Computed values

We ran r²SCAN on hexagonal CrN₂ (P6₃/mmc, hexagonal) and found that its lowest optical phonon at the zone centre (negative if imaginary) is 226.2 cm⁻¹. When monoclinic BaCO3 (P21/m) is calculated with GGA-PBEsol, the lowest optical phonon at the zone centre (negative if imaginary) is 62.96 cm⁻¹. We ran GGA-PBEsol on tetragonal SrCaSb (I4/mmm, tetragonal) and found that its lowest optical phonon at the zone centre (negative if imaginary) is 63.80 cm⁻¹. We ran PET-MAD-S 1.6 (machine-learned potential) on rhombohedral CuInAl₃GaO₈ (R3m, rhombohedral) (ε_biax = -0.5% in the (0001) plane) and found that its lowest optical phonon at the zone centre (negative if imaginary) is 69.10 cm⁻¹. We ran r²SCAN on orthorhombic RbAsH₂ (Imm2, orthorhombic) and found that its lowest optical phonon at the zone centre (negative if imaginary) is 67.34 cm⁻¹. We ran PET-OMat-S (machine-learned potential) on tetragonal CsRbLi₂Te₂ (P4mm, tetragonal) (at the lattice parameters of CsKLi₂Te₂) and found that its lowest optical phonon at the zone centre (negative if imaginary) is 51.67 cm⁻¹. We ran optB88-vdW on TaAu4 (I4/m) and found that its lowest optical phonon at the zone centre (negative if imaginary) is 74.25 cm⁻¹. We ran r²SCAN on orthorhombic RbKH₂I₄ (I222, orthorhombic) and found that its lowest optical phonon at the zone centre (negative if imaginary) is 25.65 cm⁻¹, its mean electronic relative permittivity is 3.244 and its long-wavelength refractive index (mean over directions) is 1.801. We ran HSE on rhombohedral NaFeO₃ (R3̄, rhombohedral) and found that its lowest optical phonon at the zone centre (negative if imaginary) is 184.4 cm⁻¹. We ran PET-OMAD-S (machine-learned potential) on hexagonal ZnTe (P6₄22, hexagonal) (shear strain of +2.25% between the [0001] and [11̄00] directions) and found that its lowest optical phonon at the zone centre (negative if imaginary) is 46.99 cm⁻¹. We ran BEEF-vdW on KAuSe2 (P4/mbm) (-1% biaxial strain in the (100) plane) and found that its lowest optical phonon at the zone centre (negative if imaginary) is 19.50 cm⁻¹. When L12 PtAu₃ is calculated with LDA, the lowest optical phonon at the zone centre (negative if imaginary) is 98.36 cm⁻¹. When tetragonal ordered W₀.₅Mo₀.₅Si₂ (P4/nmm, tetragonal) is calculated with GGA-PBEsol, the lowest optical phonon at the zone centre (negative if imaginary) is 100.6 cm⁻¹, the resistivity from phonons at 300 K (in the basal plane) is 15.55 μΩ cm, the resistivity from phonons at 300 K (along c) is 10.93 μΩ cm, the electron-phonon coupling constant λ is 0.093 and the electrons' mean free path at 300 K is 37.95 nm. When orthorhombic Nb₅Al₃ (Cmmm, orthorhombic) (at the lattice parameters of Nb₅In₃) is calculated with GGA-PBEsol, the lowest optical phonon at the zone centre (negative if imaginary) is 124.1 cm⁻¹. When ZrSi2-type HfSi₂ is calculated with HSE, the lowest optical phonon at the zone centre (negative if imaginary) is 110.8 cm⁻¹. We ran r²SCAN on tetragonal Cs₂HgSiSe₄ (I4̄2m, tetragonal) and found that its lowest optical phonon at the zone centre (negative if imaginary) is 32.02 cm⁻¹.